rev-vdW-DF2 run on SiHCl3 adsorbed on Co/Si-terminated CoSi(100) precovered with 1.3 iPr-amd per nm², 1.56 nm² cell, iPr-amd: N,N'-diisopropylacetamidinate finished: d_min(Cl–Co), adsorbate Cl to surface Co = 2.45 Å, max. Cl-Si bond length (adsorbate) = 2.08 Å, Si–H bond length in the adsorbate = 1.48 Å